DFT results

Within r²SCAN, orthorhombic B$_4$Ru$_5$Y$_2$ in Fmmm is found to have a mean Bader basin volume (Y) of 14.6 Å³, a mean Bader basin volume (Ru) of 16.9 Å³ and a mean Bader basin volume (B) of 9.1 Å³.
Within r²SCAN, Y6PtAs2Se3 in C2/m is found to have a mean Bader basin volume (Y) of 15.7 Å³, a mean Bader basin volume (Pt) of 35.3 Å³, a mean Bader basin volume (As) of 33.0 Å³ and a mean Bader basin volume (Se) of 32.7 Å³.
Within r²SCAN, Ti4Pt2O in Fd-3m is found to have a mean Bader basin volume (Ti) of 10.1 Å³, a mean Bader basin volume (Pt) of 24.5 Å³ and a mean Bader basin volume (O) of 10.5 Å³.
Within r2SCAN+rVV10, rhombohedral Ac$_3$Cs$_3$Se$_8$Th in R$\bar{3}$m is found to have a mean Bader basin volume (Cs) of 40.0 Å³, a mean Bader basin volume (Ac) of 26.4 Å³, a mean Bader basin volume (Th) of 22.4 Å³ and a mean Bader basin volume (Se) of 42.6 Å³.